| formula | symmetry | functional | shear modulus G [GPa] | E [GPa] |
|---|---|---|---|---|
| Ni3CuN | #221 | DFT-PBE | 66 | 179 |